According to ωB97M-V//ωB97X-D3(BJ), the reactant complex of the gas-phase reaction Si(CH3)2(N(CH3)2)2 + Si(OH)(OSiH3)3 → Si(CH3)2(N(CH3)2)(OSi(OSiH3)3) + HN(CH3)2 (singlet; second reactant: a molecular model of a lone silanol; surface modeled: silica) (remark: not checked against measurements) has an enthalpy at 298 K relative to the separated reactants of -51.1 kJ/mol.

At the r2SCAN-D4//ωB97X-D3(BJ) level, the product complex of the gas-phase reaction Si(OCH3)3(CH2CH2CH3) + SiF(OH)(OSiH3)2 → Si(OCH3)2(CH2CH2CH3)(OSiF(OSiH3)2) + CH3OH (singlet; second reactant: a molecular model of a silanol beside a fluoride; surface modeled: silica) (remark: not checked against measurements) shows an enthalpy at 298 K relative to the separated reactants of -74.7 kJ/mol.

According to ωB97M-V//ωB97X-D3(BJ), the product complex of the gas-phase ligand exchange Cu(P(CH3)3)(acac) + AlH3 → CuH(P(CH3)3) + AlH2(acac) (singlet; acac: acetylacetonate) (remark: not checked against measurements) has an enthalpy at 298 K relative to the separated reactants of -211.4 kJ/mol.

At the PW6B95-D3(BJ)//ωB97X-D3(BJ) level, the product complex (PC) of MoO2Br2(g) + Si(NH2)3(g) → MoO2Br(g) + SiBr(NH2)3(g) (doublet; second reactant: a molecular model of a K centre, which is a threefold Si with an unpaired electron; surface modeled: silicon nitride) (remark: not checked against measurements) shows an enthalpy at 298 K relative to the separated reactants of -225.6 kJ/mol.

At the PW6B95-D3(BJ)//ωB97X-D3(BJ) level, the reactant complex of the gas-phase reaction MoOCl4 + cyclo[OSiH2OSiH2] → MoO(OSiH2OSiH2Cl)Cl3 (singlet; second reactant: a molecular model of a siloxane ring of two Si; surface modeled: silica) (remark: not checked against measurements) shows an enthalpy at 298 K relative to the separated reactants of -77.6 kJ/mol.

According to PBE0-D3(BJ)//ωB97X-D3(BJ), the reactant complex of the gas-phase oxidative addition Ir(Me-amd)(CO)2 + HCl → IrH(Me-amd)Cl(CO)2 (singlet; Me-amd: N,N'-dimethylacetamidinate) (remark: not checked against measurements) has an enthalpy at 298 K relative to the separated reactants of -37.4 kJ/mol.

At the PBE0-D3(BJ)//ωB97X-D3(BJ) level, the reactant complex of the gas-phase reaction Al(CH3CH(CH3)O)(CH3)2 + cyclo[CH2SiH2CH2SiH2] → Al(CH2SiH2CH2SiH2CH3)(CH3CH(CH3)O)(CH3) (singlet; second reactant: a molecular model of a carbosilane ring of two Si; surface modeled: a low-k organosilicate) (remark: not checked against measurements) shows an enthalpy at 298 K relative to the separated reactants of -29.6 kJ/mol.

At the PW6B95-D3(BJ)//ωB97X-D3(BJ) level, the product complex of the gas-phase ligand exchange Ti(N(CH3)2)4 + AlH3 → TiH(N(CH3)2)3 + AlH2(N(CH3)2) (in the singlet electronic state) (remark: not checked against measurements) shows an enthalpy at 298 K relative to the separated reactants of -147.8 kJ/mol.

At the PW6B95-D3(BJ)//ωB97X-D3(BJ) level, the reactant complex of the gas-phase oxidative addition WCp2 + Si2H6 → W(SiH3)2Cp2 (triplet multiplicity) (remark: not checked against measurements; strong spin-orbit coupling is left out) shows an enthalpy at 298 K relative to the separated reactants of -16.3 kJ/mol.

At the PW6B95-D3(BJ)//ωB97X-D3(BJ) level, the exit-channel complex of the gas-phase Rh(CH2CHCH2)3 + Si2H6 → Rh(CH2CHCH2)2(SiH3) + SiH3CH2CHCH2 silylation (in the singlet electronic state) (remark: not checked against measurements) shows an enthalpy at 298 K relative to the separated reactants of -70.7 kJ/mol.

According to PW6B95-D3(BJ)//ωB97X-D3(BJ), an intermediate of the gas-phase oxidative addition Ru(acac)2(CO) + H2 → RuH2(acac)2(CO) (singlet, with both the old and the new bonds; acac: acetylacetonate) (remark: not checked against measurements) has an enthalpy at 298 K relative to the separated reactants of -41.8 kJ/mol.

At the PBE0-D3(BJ)//ωB97X-D3(BJ) level, the RhCl(PF3)2···SiF2 reactant complex on the gas-phase insertion pathway to Rh(SiClF2)(PF3)2 (in the singlet electronic state) (remark: not checked against measurements) shows an enthalpy at 298 K relative to the separated reactants of -162.6 kJ/mol.

At the PBE0-D3(BJ)//ωB97X-D3(BJ) level, the product complex of the gas-phase reaction HfCl4 + Si(OSiH3)3 → HfCl3 + SiCl(OSiH3)3 (doublet; second reactant: a molecular model of an E′ centre, which is a threefold Si with an unpaired electron; surface modeled: silica) (remark: not checked against measurements; strong spin-orbit coupling is left out) shows an enthalpy at 298 K relative to the separated reactants of -50.3 kJ/mol.

At the ωB97M-V//ωB97X-D3(BJ) level, an intermediate of the gas-phase reaction SiCl(CH3)3 + Si(NH2)(OSiH3)3 → Si(CH3)3(NHSi(OSiH3)3) + HCl (singlet, whose only reacting bonds are the old H-N and the new Si-N; second reactant: a molecular model of an amino group on oxide; surface modeled: silicon oxynitride) (remark: not checked against measurements) shows an enthalpy at 298 K relative to the separated reactants of 17.2 kJ/mol.

According to PBE0-D3(BJ)//ωB97X-D3(BJ), the product complex of the gas-phase protolysis Rh(CH2CHCHCH2)Cp + N2H4 → Rh(CH2CHCHCH2)(NH2NH) + CpH (in the singlet electronic state) (remark: not checked against measurements) has an enthalpy at 298 K relative to the separated reactants of 87.0 kJ/mol.

At the r2SCAN-D4//ωB97X-D3(BJ) level, the post-reaction complex of the ligand exchange InF3 + Si2H6 → InHF2 + SiH3SiH2F in the gas phase (in the singlet electronic state) (remark: not checked against measurements) shows an enthalpy at 298 K relative to the separated reactants of -159.2 kJ/mol.